When Os2Mn8SiGe (space group C2/m, #12) is calculated with HSE06 (remark: doubtful: it includes the strain energy of another functional's geometry), the energy relative to the composition-weighted average of Mn4OsGe and Mn4OsSi in their Cmmm forms is -6.023 meV/atom.